Computed values

a-InGaZnO (In:Ga:Zn = 2:1:3), O atom (bonded to 1 In and 3 Zn; 2.93 Å from the defect) at interstitial H (charge -1; as H on metal; nearest metals Zn at 1.7 Å, In at 2.0 Å, Zn at 3.0 Å, In at 3.0 Å and Zn at 3.5 Å) by DFT-r2SCAN (remark: such values missed their lab check; a learned potential made the glass; usually not the lowest form at this charge; the sign means little, as η is near 1) -> C_Q (e²qQ/h) of ¹⁷O -2.63 MHz, EFG asymmetry parameter η 0.92
a-InGaZnO (In:Ga:Zn = 1:1:4), O atom (bonded to 2 In, 1 Ga and 1 Zn; 2.78 Å from the defect) at an O vacancy holding one H (charge +1; as H on metal; the missing O was bonded to 1 Ga and 3 Zn; nearest metals Ga at 1.7 Å, Zn at 1.9 Å, Zn at 2.5 Å, Zn at 2.6 Å and Zn at 3.2 Å) by LAK on r2SCAN geometries (remark: such values missed their lab check; a learned potential made the glass; includes a lasting rearrangement of the glass) -> C_Q (e²qQ/h) of ¹⁷O -1.75 MHz
InGaZnO₄ in a low-density amorphous state at 4.75 g/cm³, O atom (bonded to 1 Ga and 2 Zn; 3.97 Å from the defect) at interstitial H (charge -1; as a hydroxyl; nearest metals Ga at 2.4 Å, Zn at 2.7 Å, In at 2.7 Å, In at 2.9 Å and Ga at 2.9 Å) by DFT-r2SCAN (remark: such values missed their lab check; a learned potential made the glass; it may ionize in a larger cell; metals trap two of the electrons, and in HSE06 such forms are almost never as stable as charge +1) -> C_Q (e²qQ/h) of ¹⁷O 5.32 MHz, EFG asymmetry parameter η 0.37
amorphous In2O3, O atom (bonded to 4 In; 3.52 Å from the defect) at interstitial H (charge +1; as a hydroxyl; nearest metals In at 2.9 Å, In at 2.9 Å, In at 2.9 Å, In at 3.1 Å and In at 3.1 Å) by DFT-r2SCAN (remark: such values missed their lab check; a learned potential made the glass) -> C_Q (e²qQ/h) of ¹⁷O -1.93 MHz, EFG asymmetry parameter η 0.88
indium zinc oxide (amorphous, 1 In per 3 Zn), O atom (bonded to 4 Zn at 1.87 to 2.40 Å), defect-free, quenched sample 2 by DFT-r2SCAN (remark: such values missed their lab check; a learned potential made the glass) -> C_Q (e²qQ/h) of ¹⁷O 1.76 MHz, EFG asymmetry parameter η 0.50
a-InGaZnO (In:Ga:Zn = 4:1:1), O atom (bonded to 2 In and 2 Ga; 2.98 Å from the defect) at an O vacancy (charge 0; the missing O was bonded to 2 In and 2 Ga; nearest metals Ga at 1.5 Å, Ga at 1.7 Å, In at 2.3 Å, In at 2.4 Å and Ga at 3.4 Å) by HSE06 on r2SCAN geometries (remark: such values missed their lab check; a learned potential made the glass; the structure isn't a minimum in HSE06) -> C_Q (e²qQ/h) of ¹⁷O -2.24 MHz
a-InGaZnO (In:Ga:Zn = 2:1:1), O atom (bonded to 2 In and 1 Ga at 1.80 to 2.15 Å) (the lower in coupling of 2 such), defect-free, quenched sample 3 by r2SCAN with semicore states (remark: such values missed their lab check; a learned potential made the glass) -> C_Q (e²qQ/h) of ¹⁷O 5.26 MHz
a-InGaZnO (In:Ga:Zn = 1:3:2), O atom (bonded to 1 In and 3 Zn; 3.34 Å from the defect) at interstitial H (charge -1; as H on metal; nearest metals Zn at 1.7 Å, In at 1.8 Å, Ga at 2.8 Å, In at 3.2 Å and Zn at 3.2 Å) by DFT-r2SCAN (remark: such values missed their lab check; a learned potential made the glass; the structure isn't a minimum in HSE06; usually not the lowest form at this charge) -> C_Q (e²qQ/h) of ¹⁷O 1.74 MHz, EFG asymmetry parameter η 0.80
a-InGaZnO (In:Ga:Zn = 2:2:1), O atom (bonded to 3 Ga; 2.12 Å from the defect) at interstitial H (charge +1; as a hydroxyl; nearest metals Ga at 2.4 Å, In at 2.5 Å, Ga at 2.5 Å, Zn at 2.6 Å and Ga at 2.9 Å) by HSE06 on r2SCAN geometries (remark: such values missed their lab check; a learned potential made the glass) -> C_Q (e²qQ/h) of ¹⁷O 5.72 MHz
amorphous In-Ga-Zn oxide (In:Ga:Zn = 3:1:2), O atom (bonded to 3 Ga; 3.04 Å from the defect) at interstitial H (charge -1; as a hydroxyl; nearest metals Ga at 2.5 Å, In at 2.8 Å, Zn at 2.8 Å, Zn at 3.2 Å and Ga at 3.3 Å) by DFT-r2SCAN (remark: such values missed their lab check; a learned potential made the glass; it may ionize in a larger cell; metals trap two of the electrons, and in HSE06 such forms are almost never as stable as charge +1) -> C_Q (e²qQ/h) of ¹⁷O 6.06 MHz, EFG asymmetry parameter η 0.20
gallium zinc oxide (amorphous, 2 Ga per 1 Zn), O atom (bonded to 2 Ga and 1 Zn; 2.76 Å from the defect) at an O vacancy holding one H (charge +1; as H on metal; the missing O was bonded to 2 Ga and 2 Zn; nearest metals Ga at 1.8 Å, Zn at 2.1 Å, Ga at 2.4 Å, Zn at 2.6 Å and Ga at 3.4 Å) by LAK on r2SCAN geometries (remark: such values missed their lab check; a learned potential made the glass) -> C_Q (e²qQ/h) of ¹⁷O 5.12 MHz
a-InGaZnO (In:Ga:Zn = 1:2:1), O atom (bonded to 1 In and 2 Ga; 3.80 Å from the defect) at an O vacancy holding two H (charge +2; as one H on metal and a hydroxyl; the missing O was bonded to 1 Ga and 3 Zn; nearest metals Zn at 1.8 Å, Zn at 1.9 Å, Zn at 2.1 Å, Ga at 2.4 Å and In at 3.4 Å) by DFT-r2SCAN (remark: such values missed their lab check; a learned potential made the glass) -> C_Q (e²qQ/h) of ¹⁷O 5.34 MHz, EFG asymmetry parameter η 0.65
amorphous Ga-Zn oxide (Ga:Zn = 5:1), O atom (bonded to 2 Ga and 1 Zn at 1.89 to 1.90 Å), defect-free, quenched sample 2 by HSE06 on r2SCAN geometries (remark: such values missed their lab check; a learned potential made the glass) -> C_Q (e²qQ/h) of ¹⁷O 4.92 MHz
indium zinc oxide (amorphous, 1 In per 2 Zn), O atom (bonded to 1 In and 3 Zn at 1.94 to 2.26 Å), defect-free, quenched sample 1 by HSE06 on r2SCAN geometries (remark: such values missed their lab check; a learned potential made the glass) -> C_Q (e²qQ/h) of ¹⁷O 3.26 MHz
gallium zinc oxide (amorphous, 1 Ga per 5 Zn), O atom (bonded to 1 Ga and 3 Zn at 1.86 to 2.14 Å), defect-free, quenched sample 2 by DFT-r2SCAN (remark: such values missed their lab check; a learned potential made the glass; the sign means little, as η is near 1) -> C_Q (e²qQ/h) of ¹⁷O 2.95 MHz, EFG asymmetry parameter η 0.97
indium gallium oxide (amorphous, 1 In per 1 Ga), O atom (bonded to 2 In and 2 Ga; 2.60 Å from the defect) at interstitial H (charge -1; as H on metal; nearest metals Ga at 1.6 Å, In at 1.8 Å, Ga at 3.3 Å, In at 3.3 Å and In at 3.5 Å) by LAK on r2SCAN geometries (remark: such values missed their lab check; a learned potential made the glass; usually not the lowest form at this charge; includes a lasting rearrangement of the glass) -> C_Q (e²qQ/h) of ¹⁷O 1.88 MHz
a-InGaZnO (In:Ga:Zn = 3:1:1), O atom (bonded to 1 In, 1 Ga and 1 Zn; 3.44 Å from the defect) at interstitial H (charge +1; as a hydroxyl; nearest metals In at 2.6 Å, In at 2.6 Å, In at 3.0 Å, Ga at 3.2 Å and In at 3.8 Å) by DFT-r2SCAN (remark: such values missed their lab check; a learned potential made the glass) -> C_Q (e²qQ/h) of ¹⁷O -3.70 MHz, EFG asymmetry parameter η 0.30
a-InGaZnO (In:Ga:Zn = 1:1:2), O atom (bonded to 1 Ga and 2 Zn at 1.83 to 1.92 Å), defect-free, quenched sample 6 by DFT-r2SCAN (remark: such values missed their lab check; a learned potential made the glass) -> C_Q (e²qQ/h) of ¹⁷O 4.81 MHz, EFG asymmetry parameter η 0.67
a-InGaZnO (In:Ga:Zn = 1:3:6), O atom (bonded to 1 Ga and 3 Zn at 1.91 to 2.11 Å), defect-free, quenched sample 4 by LAK on r2SCAN geometries (remark: such values missed their lab check; a learned potential made the glass) -> C_Q (e²qQ/h) of ¹⁷O -2.65 MHz
a-InGaZnO (In:Ga:Zn = 2:3:1), O atom (bonded to 2 Ga at 1.77 to 1.78 Å), defect-free, quenched sample 1 by LAK on r2SCAN geometries (remark: such values missed their lab check; a learned potential made the glass) -> C_Q (e²qQ/h) of ¹⁷O -4.73 MHz
gallium zinc oxide (amorphous, 1 Ga per 1 Zn), O atom (of a hydroxyl; neighbours Zn at 2.05 Å (which has 4 O), Zn at 2.05 Å (4 O), Ga at 2.19 Å (5 O); H at 0.977 Å; 0.98 Å from the defect) at interstitial H (charge +1; as a hydroxyl; nearest metals Zn at 2.4 Å, Zn at 2.4 Å, Zn at 2.5 Å, Ga at 2.6 Å and Ga at 2.7 Å) by DFT-r2SCAN (remark: such values missed their lab check; a learned potential made the glass; includes a lasting rearrangement of the glass) -> C_Q (e²qQ/h) of ¹⁷O -5.29 MHz, EFG asymmetry parameter η 0.49
a-InGaZnO (In:Ga:Zn = 4:2:3), O atom (bonded to 1 In and 2 Ga; 2.47 Å from the defect) at interstitial H (charge -1; as H on metal; nearest metals In at 1.9 Å, Ga at 2.0 Å, Ga at 2.1 Å, Ga at 2.8 Å and Zn at 3.4 Å) by DFT-r2SCAN (remark: such values missed their lab check; a learned potential made the glass; usually not the lowest form at this charge) -> C_Q (e²qQ/h) of ¹⁷O 5.51 MHz, EFG asymmetry parameter η 0.16
amorphous In-Zn oxide (In:Zn = 1:1), O atom (bonded to 2 In and 2 Zn; 3.53 Å from the defect) at an O vacancy (charge 0; the missing O was bonded to 1 In and 3 Zn; nearest metals Zn at 1.5 Å, Zn at 1.7 Å, Zn at 1.7 Å, Zn at 2.7 Å and In at 3.0 Å) by HSE06 on r2SCAN geometries (remark: such values missed their lab check; a learned potential made the glass; it may ionize in a larger cell; includes a lasting rearrangement of the glass; the sign means little, as η is near 1) -> C_Q (e²qQ/h) of ¹⁷O 1.04 MHz
a-InGaZnO (In:Ga:Zn = 2:1:2), O atom (bonded to 2 In and 2 Zn at 1.96 to 2.25 Å), defect-free, quenched sample 1 by r2SCAN with semicore states (remark: such values missed their lab check; a learned potential made the glass) -> C_Q (e²qQ/h) of ¹⁷O -2.79 MHz